DFT results

r2SCAN gives cubic PtPdSb$_{4}$ (space group Fd$\bar{3}$m, no. 227) an E$_{form}$ of -0.24 eV/atom. Stillinger-Weber (force field) gives Cd3Zn2Se2Te3 (space group R3m) a K$_{0}$ of 51 GPa. r2SCAN predicts that monoclinic MnReB$_{8}$ (space group P2/m, no. 10) has a net magnetization of 0.08 Bohr magnetons per atom. r2SCAN+SOC predicts that tetragonal Ba$_{2}$TaPt$_{4}$Si$_{3}$ (space group P$\bar{4}$m2, no. 115) has an E$_{form}$ of -0.74 eV/atom.